Relaxed structures from a DFT study of Ti on Al's site at the threading mixed (a+c) dislocation in AlN (P63mc)

They can include metastable forms and reference structures, such as a clean host or a free molecule. Learned potentials proposed many of the starting structures, and made any amorphous part.

The defect in the dipole's cell (Al335N336Ti, net moment 1 μB), relaxed in r2SCAN:
672
Lattice="18.421 -18.8895 1.8583 18.7425 18.8895 -2.6399 0 0 9.9566" pbc="T T T"
N 16.706 11.741 -1.48
N 22.89 11.658 -1.55
Al 27.487 7.246 -1.389
N 19.827 11.699 -1.433
N 15.296 14.494 -1.384
Al 25.937 9.857 -1.265
N 18.456 14.421 -1.261
N 21.546 14.378 -1.289
Al 24.437 7.209 -1.074
Al 13.5 9.942 -1.149
Al 26.075 4.577 -1.035
Al 15.114 7.204 -0.998
Al 22.874 9.873 -1.001
Al 24.457 12.522 -1.022
N 20.375 17.099 -0.986
N 17.292 17.152 -0.98
Al 18.261 7.215 -0.885
Al 21.369 7.203 -0.91
Al 16.655 9.921 -0.945
Al 19.786 9.897 -0.896
Al 15.138 12.653 -0.945
Al 27.875 2.026 -0.771
Al 16.837 4.516 -0.795
Al 19.961 4.52 -0.766
Al 23.041 4.521 -0.838
Al 18.295 12.601 -0.805
Al 21.4 12.571 -0.829
Al 34.452 1.014 -0.67
Al 24.836 1.85 -0.665
Al 31.299 1.416 -0.6
Al 18.682 1.82 -0.573
Al 21.767 1.82 -0.596
Al 16.94 15.332 -0.618
Al 20.055 15.284 -0.588
Al 29.589 -0.496 -0.543
Al 23.594 -0.88 -0.375
Al 26.668 -0.806 -0.388
Al 18.888 18.011 -0.29
N 31.913 4.755 -0.202
Al 25.463 -3.566 -0.098
Al 9.436 0.451 -0.072
N 30.392 -4.292 -0.016
Al 33.429 3.712 -0.022
N 7.096 4.414 -0.015
Al 28.653 -3.464 0.121
Al 6.544 0.775 0.051
Al 3.483 0.866 0.054
Al 27.195 -6.247 0.195
Al 13.181 -3.68 0.24
N 8.84 7.101 0.307
Al 5.429 3.536 0.385
N 28.956 4.705 0.357
N 10.376 4.27 0.483
N 27.439 7.268 0.493
N 10.411 9.918 0.465
Al 30.359 -6.132 0.553
N 8.714 -4.666 0.634
Al 8.62 3.432 0.602
N 25.895 9.887 0.621
Al 11.769 -6.369 0.715
Al 30.507 3.805 0.662
Al 7.199 6.207 0.703
N 11.968 7.116 0.658
N 7.17 -7.276 0.793
N 26.055 4.56 0.845
N 24.415 7.212 0.812
N 13.523 9.945 0.769
N 32.627 -1.617 0.882
Al 29.019 6.426 0.929
N 15.128 7.193 0.915
N 22.85 9.889 0.891
N 24.407 12.562 0.866
Al 10.254 -9.012 0.986
Al 10.269 -3.877 1.001
N 13.68 4.41 0.968
Al 10.366 6.124 1.046
N 18.271 7.209 1.019
N 21.367 7.201 0.986
N 16.664 9.925 0.962
N 19.779 9.905 1.004
N 15.155 12.669 0.966
Al 32.222 -3.428 1.073
N 27.939 1.965 1.11
N 16.857 4.495 1.113
N 19.977 4.506 1.134
N 23.047 4.508 1.055
Al 27.469 9.02 1.056
N 18.283 12.62 1.098
N 21.369 12.597 1.067
Al 8.741 -6.414 1.206
N 5.813 -4.576 1.163
N 34.51 1.036 1.23
N 24.868 1.824 1.231
Al 11.941 8.973 1.201
N 29.552 -0.545 1.327
N 31.504 1.246 1.311
N 12.501 1.609 1.332
N 15.608 1.762 1.319
N 18.704 1.801 1.329
N 21.792 1.802 1.305
Al 25.985 6.349 1.317
N 20.008 15.318 1.313
N 16.903 15.353 1.287
Al 27.638 3.76 1.405
Al 13.559 6.258 1.421
Al 24.408 8.986 1.376
Al 13.519 11.784 1.361
N 7.787 -1.97 1.497
N 20.531 -0.908 1.54
N 23.611 -0.901 1.525
N 26.668 -0.839 1.504
Al 12.164 3.438 1.545
Al 22.93 6.306 1.549
Al 15.078 9.023 1.461
Al 22.906 11.653 1.539
N 4.715 -1.837 1.599
N 11.318 -1.333 1.635
N 14.355 -0.995 1.639
N 17.444 -0.918 1.575
Al 34.243 -0.799 1.572
Al 24.619 3.633 1.647
Al 16.716 6.315 1.6
Al 19.841 6.312 1.637
Al 18.221 9.013 1.581
Al 21.331 8.99 1.554
Al 16.69 11.726 1.59
Al 19.824 11.687 1.645
N 18.845 18.049 1.608
N 22.322 -14.387 1.708
N 19.204 -14.335 1.721
Al 7.375 -3.751 1.727
N 22.353 -3.619 1.743
Al 15.325 3.582 1.721
Al 15.257 14.454 1.679
N 19.252 -3.612 1.762
N 25.486 -3.593 1.81
Al 31.31 -0.561 1.756
N 9.411 0.483 1.791
Al 18.454 3.614 1.78
Al 21.552 3.612 1.757
N 33.404 3.76 1.822
Al 18.433 14.391 1.813
Al 21.532 14.356 1.794
Al 18.82 -17.976 1.931
N 16.136 -14.263 1.872
N 20.936 -11.684 1.873
N 24.083 -11.735 1.933
N 22.556 -9.018 1.94
N 20.947 -6.315 1.884
N 24.073 -6.321 1.925
N 16.18 -3.632 1.871
N 6.553 0.815 1.941
Al 23.375 0.917 1.944
Al 26.48 0.997 1.869
Al 29.617 1.414 1.885
N 17.839 -11.639 1.973
N 19.437 -8.988 1.964
N 17.851 -6.303 1.969
Al 4.382 -3.646 1.974
N 28.672 -3.479 2.017
Al 14.129 0.834 2.014
N 3.505 0.895 1.953
Al 17.2 0.898 1.996
Al 20.285 0.907 1.981
Al 33.055 1.96 2.04
N 16.353 -8.967 2.138
N 25.7 -9.027 2.064
N 27.223 -6.262 2.105
N 13.156 -3.756 2.107
Al 17.272 17.114 2.083
Al 20.351 17.07 2.088
Al 20.729 -15.298 2.207
N 14.785 -6.335 2.193
Al 19.024 -1.801 2.216
Al 22.109 -1.8 2.192
Al 25.201 -1.762 2.202
Al 28.29 -1.629 2.185
Al 11.171 0.521 2.178
Al 17.659 -15.255 2.283
N 14.777 -11.578 2.252
Al 15.951 -1.822 2.289
Al 9.482 -1.488 2.333
Al 6.334 -1.02 2.275
Al 3.23 -0.927 2.326
N 5.452 3.571 2.292
Al 22.477 -12.617 2.424
Al 20.823 -4.505 2.386
Al 23.944 -4.497 2.409
Al 12.9 -1.967 2.399
Al 19.377 -12.577 2.45
Al 20.99 -9.9 2.516
N 13.273 -8.961 2.461
Al 19.413 -7.195 2.531
Al 22.514 -7.21 2.502
N 30.409 -6.135 2.475
Al 17.748 -4.501 2.461
N 8.633 3.434 2.492
N 30.404 3.661 2.478
Al 16.317 -12.524 2.64
Al 17.907 -9.872 2.623
Al 24.111 -9.929 2.561
Al 25.654 -7.195 2.609
N 11.717 -6.337 2.595
Al 27.122 -4.413 2.557
Al 8.187 1.591 2.648
Al 2.022 1.8 2.65
N 7.227 6.225 2.612
N 11.724 -11.57 2.687
Al 16.353 -7.192 2.701
Al 14.723 -4.546 2.66
Al 5.104 1.741 2.651
Al 27.251 -9.946 2.756
N 10.143 -3.659 2.772
Al 31.929 4.59 2.784
N 28.971 6.345 2.812
Al 14.85 -9.833 2.891
N 10.203 -8.984 2.867
Al 28.803 -7.119 2.869
N 27.428 8.978 2.939
Al 13.3 -7.197 3.02
N 32.168 -3.441 2.959
Al 7.1 4.375 3.048
N 10.421 6.125 2.969
Al 13.299 -12.421 3.084
N 8.686 -6.358 3.085
Al 11.704 -4.549 3.108
Al 30.43 -4.297 3.067
N 11.976 8.961 3.118
N 25.933 6.313 3.204
Al 11.787 -9.831 3.281
N 27.534 3.677 3.277
N 13.587 6.243 3.332
N 24.371 8.968 3.265
N 13.545 11.793 3.279
N 12.145 3.449 3.437
N 22.891 6.283 3.444
Al 8.811 7.089 3.368
N 15.095 9.021 3.372
N 22.889 11.658 3.429
Al 10.261 -7.239 3.458
N 34.216 -0.772 3.469
N 24.555 3.592 3.54
Al 29.128 4.58 3.487
N 16.712 6.301 3.505
N 19.817 6.296 3.537
N 18.219 9.014 3.485
N 21.312 8.984 3.45
Al 10.384 9.913 3.527
N 16.702 11.748 3.499
N 19.825 11.7 3.545
N 7.276 -3.665 3.594
N 31.278 -0.566 3.637
N 15.303 3.561 3.628
Al 10.424 4.298 3.569
Al 27.495 7.227 3.585
N 15.287 14.516 3.599
N 18.42 3.589 3.684
N 21.505 3.581 3.657
Al 11.951 7.127 3.718
Al 25.939 9.853 3.715
N 18.455 14.422 3.718
N 21.546 14.378 3.689
N 18.848 -17.946 3.833
Al 8.831 -4.622 3.752
N 23.321 0.877 3.845
N 26.411 0.942 3.772
N 29.497 1.282 3.768
Al 13.5 9.945 3.83
Al 7.215 -7.254 3.892
N 4.316 -3.601 3.866
N 14.102 0.799 3.91
N 17.164 0.864 3.896
N 20.24 0.872 3.882
N 33.028 2.015 3.911
Al 26.071 4.579 3.941
Al 24.438 7.209 3.904
Al 32.635 -1.662 3.964
Al 13.658 4.453 4.029
Al 15.113 7.205 3.98
Al 16.653 9.924 4.033
Al 22.874 9.873 3.978
Al 24.457 12.521 3.957
Al 15.134 12.663 4.035
N 20.375 17.099 3.991
N 17.29 17.156 3.991
N 20.749 -15.27 4.109
N 18.982 -1.835 4.115
N 22.069 -1.835 4.093
N 25.162 -1.806 4.106
N 28.237 -1.705 4.086
N 11.152 0.552 4.054
Al 23.039 4.521 4.14
Al 18.261 7.216 4.094
Al 21.369 7.203 4.069
Al 19.785 9.898 4.083
Al 21.4 12.571 4.15
N 17.669 -15.222 4.177
N 15.909 -1.862 4.185
N 9.423 -1.381 4.236
N 6.276 -0.966 4.178
N 3.176 -0.881 4.226
Al 31.359 1.254 4.217
Al 27.876 2.015 4.187
Al 16.837 4.516 4.183
Al 19.96 4.52 4.212
Al 18.294 12.603 4.175
N 19.376 -12.558 4.346
N 22.489 -12.594 4.327
Al 5.825 -4.597 4.261
N 20.792 -4.528 4.286
N 23.926 -4.521 4.317
N 12.88 -2.023 4.278
Al 34.482 0.96 4.326
Al 24.841 1.848 4.305
N 20.983 -9.892 4.415
N 19.386 -7.205 4.428
N 22.504 -7.218 4.406
N 17.704 -4.531 4.355
Al 29.569 -0.524 4.418
Al 12.502 1.675 4.402
Al 15.592 1.792 4.393
Al 18.682 1.82 4.405
Al 21.768 1.82 4.381
Al 16.942 15.337 4.361
Al 20.056 15.284 4.391
N 16.303 -12.507 4.525
N 17.884 -9.867 4.515
N 24.121 -9.924 4.468
N 25.662 -7.209 4.521
N 14.66 -4.585 4.545
N 27.116 -4.453 4.473
N 8.135 1.655 4.54
Al 17.365 -17.038 4.558
N 16.307 -7.211 4.59
Al 7.734 -2.043 4.596
Al 20.509 -0.889 4.617
Al 23.59 -0.88 4.604
Al 26.657 -0.807 4.591
N 1.976 1.843 4.55
N 5.062 1.788 4.551
N 27.279 -9.955 4.673
Al 4.684 -1.87 4.676
Al 11.287 -1.214 4.73
Al 14.34 -0.953 4.716
Al 17.427 -0.894 4.652
N 31.878 4.64 4.67
Al 18.889 18.008 4.691
Al 19.249 -14.37 4.801
Al 22.346 -14.417 4.782
N 14.806 -9.858 4.778
N 28.835 -7.137 4.788
Al 19.238 -3.595 4.841
Al 22.333 -3.6 4.817
Al 33.441 3.686 4.811
N 13.242 -7.233 4.904
Al 25.46 -3.567 4.878
Al 9.436 0.452 4.906
Al 16.226 -14.303 4.979
N 13.255 -12.493 4.951
Al 20.952 -11.697 4.951
Al 24.079 -11.747 5.002
Al 19.448 -8.986 5.046
Al 22.55 -9.015 5.015
Al 20.939 -6.303 4.962
Al 24.054 -6.306 4.997
N 11.62 -4.632 4.977
N 30.388 -4.282 4.961
Al 16.178 -3.606 4.957
Al 6.544 0.775 5.029
Al 3.486 0.864 5.033
N 7.097 4.415 4.963
Al 17.875 -11.655 5.059
Al 25.68 -9.026 5.131
Al 17.855 -6.292 5.053
Al 28.645 -3.466 5.093
N 11.742 -9.875 5.162
Al 16.376 -8.973 5.229
Al 27.193 -6.248 5.173
Al 13.18 -3.682 5.219
N 10.205 -7.278 5.338
Al 14.803 -6.318 5.288
N 8.84 7.101 5.286
Al 14.831 -11.627 5.36
Al 5.432 3.536 5.364
N 29.067 4.55 5.37
N 10.412 9.918 5.443
Al 30.359 -6.126 5.529
N 10.377 4.27 5.462
N 27.464 7.221 5.463
Al 13.314 -8.982 5.555
N 8.713 -4.667 5.613
Al 8.621 3.432 5.581
N 11.969 7.117 5.636
N 25.907 9.87 5.599
Al 11.768 -6.372 5.695
Al 30.643 3.677 5.746
Al 7.2 6.207 5.681
N 13.523 9.947 5.747
Al 11.789 -11.622 5.792
N 7.17 -7.277 5.773
N 26.067 4.552 5.822
N 24.424 7.206 5.791
N 24.412 12.556 5.844
N 32.634 -1.568 5.877
N 13.681 4.41 5.946
Al 29.045 6.346 5.876
N 15.129 7.193 5.893
N 16.664 9.928 5.94
N 22.854 9.886 5.87
N 15.152 12.679 5.944
Al 10.257 -9.02 5.968
Al 10.269 -3.879 5.982
N 23.05 4.507 6.033
Al 10.366 6.124 6.025
N 18.271 7.21 5.997
N 21.369 7.201 5.965
Al 27.482 8.987 6.025
N 19.779 9.906 5.983
N 21.37 12.596 6.046
N 5.813 -4.576 6.142
Al 32.214 -3.404 6.066
N 31.281 1.593 6.12
N 27.901 1.926 6.076
N 16.857 4.495 6.091
N 19.977 4.506 6.113
N 18.282 12.624 6.077
Al 8.741 -6.416 6.185
N 34.465 1.017 6.234
N 24.86 1.821 6.205
Al 11.942 8.973 6.179
N 29.573 -0.594 6.291
N 12.501 1.609 6.31
N 15.608 1.762 6.297
N 18.704 1.801 6.307
N 21.789 1.802 6.282
Al 25.995 6.339 6.298
Al 13.519 11.785 6.34
N 20.008 15.32 6.292
N 16.9 15.368 6.266
Al 27.634 3.721 6.369
Al 13.559 6.258 6.4
Al 15.078 9.023 6.439
Al 24.412 8.981 6.353
N 17.316 -17 6.462
N 7.787 -1.97 6.476
N 20.531 -0.908 6.518
N 23.613 -0.901 6.505
N 26.676 -0.846 6.491
Al 12.164 3.438 6.523
Al 22.933 6.305 6.526
Al 21.333 8.99 6.532
Al 22.907 11.651 6.517
N 4.714 -1.837 6.577
N 11.317 -1.334 6.613
N 14.354 -0.997 6.618
N 17.444 -0.919 6.553
Al 34.258 -0.809 6.585
Al 24.62 3.631 6.623
Al 16.717 6.315 6.578
Al 19.842 6.313 6.615
Al 18.221 9.015 6.559
Al 16.688 11.731 6.568
Al 19.824 11.689 6.624
N 18.844 18.053 6.589
N 22.327 -14.387 6.686
N 19.217 -14.337 6.696
Al 7.375 -3.751 6.705
N 19.251 -3.614 6.741
N 22.353 -3.619 6.721
Al 31.316 -0.523 6.725
Al 15.325 3.582 6.7
Al 21.553 3.612 6.735
N 33.473 3.745 6.668
Al 15.252 14.468 6.66
N 16.179 -3.634 6.85
N 25.485 -3.597 6.787
N 9.41 0.483 6.769
Al 29.46 1.227 6.836
Al 18.454 3.614 6.758
Al 18.43 14.397 6.791
Al 21.532 14.356 6.772
Al 18.829 -17.984 6.911
N 16.183 -14.261 6.852
N 20.938 -11.684 6.851
N 24.085 -11.735 6.911
N 19.437 -8.988 6.942
N 22.556 -9.018 6.919
N 17.849 -6.306 6.947
N 20.947 -6.316 6.862
N 24.072 -6.322 6.903
N 6.553 0.815 6.919
N 3.501 0.894 6.932
Al 23.368 0.917 6.923
Al 26.445 0.984 6.864
N 17.843 -11.64 6.951
N 25.7 -9.028 7.042
Al 4.382 -3.647 6.953
N 28.667 -3.49 6.992
Al 14.129 0.833 6.992
Al 17.2 0.898 6.975
Al 20.284 0.907 6.959
Al 33.006 2.004 6.976
N 16.349 -8.976 7.117
N 27.222 -6.266 7.083
N 13.154 -3.76 7.086
Al 17.272 17.128 7.078
Al 20.35 17.073 7.068
Al 20.737 -15.298 7.185
N 14.778 -11.611 7.242
N 14.782 -6.341 7.172
Al 19.024 -1.801 7.194
Al 22.109 -1.801 7.171
Al 25.2 -1.769 7.182
Al 28.29 -1.657 7.183
Al 11.171 0.521 7.157
Al 17.679 -15.261 7.262
Al 15.951 -1.823 7.267
Al 9.48 -1.485 7.311
Al 6.334 -1.021 7.254
Al 3.23 -0.927 7.305
N 5.455 3.571 7.271
Al 19.381 -12.58 7.426
Al 22.479 -12.617 7.402
N 13.271 -8.976 7.438
Al 17.747 -4.503 7.439
Al 20.823 -4.505 7.364
Al 23.943 -4.498 7.388
Al 12.899 -1.969 7.378
Al 20.99 -9.9 7.494
Al 24.111 -9.93 7.539
Al 19.412 -7.196 7.51
Al 22.514 -7.21 7.48
N 30.409 -6.135 7.452
Al 27.119 -4.42 7.537
N 8.634 3.434 7.471
Al 16.331 -12.535 7.621
Al 17.908 -9.875 7.601
Al 25.653 -7.197 7.587
N 11.718 -6.345 7.574
Al 14.722 -4.55 7.639
Al 8.186 1.592 7.627
Al 5.103 1.741 7.629
Al 2.016 1.8 7.628
N 30.503 3.88 7.567
N 7.228 6.225 7.591
N 11.736 -11.611 7.667
Al 27.251 -9.946 7.734
Al 16.351 -7.198 7.678
N 10.212 -9.003 7.848
Al 28.803 -7.12 7.847
N 10.144 -3.665 7.753
N 28.958 6.382 7.756
Al 14.846 -9.853 7.865
N 32.156 -3.416 7.943
Ti 32.086 4.625 7.855
N 10.422 6.125 7.947
N 27.426 8.985 7.911
Al 13.299 -12.516 7.997
Al 13.299 -7.209 7.997
Al 30.428 -4.301 8.049
Al 7.101 4.375 8.026
N 8.689 -6.367 8.063
Al 11.704 -4.556 8.087
N 11.976 8.96 8.096
N 27.541 3.671 8.233
N 25.937 6.312 8.186
N 24.373 8.968 8.243
Al 11.794 -9.864 8.258
N 13.587 6.242 8.31
Al 8.811 7.089 8.346
N 15.096 9.019 8.35
N 13.545 11.788 8.257
Al 10.264 -7.253 8.435
N 12.145 3.449 8.415
N 22.892 6.282 8.421
N 21.313 8.984 8.428
N 34.221 -0.746 8.472
N 24.558 3.592 8.516
Al 10.423 4.297 8.547
Al 29.059 4.67 8.476
N 16.713 6.301 8.483
N 19.818 6.295 8.515
N 18.221 9.012 8.463
Al 10.384 9.912 8.505
N 7.278 -3.668 8.571
N 31.324 -0.436 8.574
N 15.303 3.562 8.606
N 21.506 3.581 8.634
Al 8.832 -4.629 8.729
N 29.447 1.255 8.692
N 18.421 3.589 8.662
Al 11.951 7.126 8.696
N 18.837 -17.95 8.813
N 4.317 -3.603 8.845
N 23.32 0.878 8.824
N 26.406 0.948 8.763
Al 7.22 -7.266 8.868
N 14.102 0.799 8.888
N 17.164 0.865 8.874
N 20.24 0.873 8.86
N 32.985 2.13 8.867
Al 32.618 -1.61 8.951
N 11.152 0.553 9.032
Al 13.658 4.453 9.007
N 20.756 -15.271 9.088
N 18.983 -1.834 9.093
N 22.071 -1.835 9.071
N 25.169 -1.806 9.082
N 28.264 -1.705 9.072
N 17.696 -15.23 9.156
Al 5.827 -4.601 9.238
N 15.91 -1.861 9.163
N 9.424 -1.382 9.213
N 6.277 -0.968 9.156
N 3.176 -0.881 9.205
N 19.381 -12.558 9.323
N 22.491 -12.594 9.305
N 17.706 -4.529 9.333
N 20.794 -4.527 9.264
N 23.928 -4.52 9.296
N 12.881 -2.022 9.256
N 20.985 -9.892 9.394
N 24.121 -9.924 9.447
N 19.388 -7.204 9.406
N 22.505 -7.217 9.384
Al 12.502 1.675 9.381
Al 15.592 1.793 9.371
Al 17.351 -17.038 9.537
N 16.314 -12.509 9.51
N 17.887 -9.866 9.494
N 25.663 -7.208 9.5
N 14.662 -4.582 9.523
N 27.12 -4.451 9.453
N 8.135 1.654 9.518
N 1.972 1.844 9.527
N 5.061 1.788 9.529
N 16.311 -7.205 9.566
Al 7.735 -2.045 9.573
Al 17.428 -0.893 9.63
Al 20.511 -0.889 9.595
N 27.279 -9.956 9.651
N 14.814 -9.838 9.749
Al 4.685 -1.871 9.654
Al 11.288 -1.213 9.708
Al 14.341 -0.952 9.693
Al 19.261 -14.37 9.782
Al 22.349 -14.417 9.761
N 28.836 -7.139 9.765
Al 19.24 -3.594 9.819
Al 22.334 -3.6 9.796
Al 16.253 -14.314 9.935
N 13.263 -12.441 9.893
Al 20.955 -11.696 9.93
N 13.244 -7.228 9.881
Al 20.941 -6.302 9.94
Al 16.179 -3.605 9.934
Al 17.884 -11.653 10.039
Al 24.08 -11.747 9.981
Al 19.45 -8.985 10.024
Al 22.551 -9.015 9.993
Al 17.858 -6.288 10.031
Al 24.056 -6.305 9.976
N 11.622 -4.631 9.955
N 11.746 -9.863 10.14
Al 25.681 -9.026 10.109
Al 16.384 -8.962 10.205
Al 14.853 -11.593 10.325
N 10.206 -7.273 10.315
Al 14.805 -6.314 10.265
Al 13.317 -8.974 10.533
Al 11.775 -11.603 10.767
N 17.309 -16.986 11.431
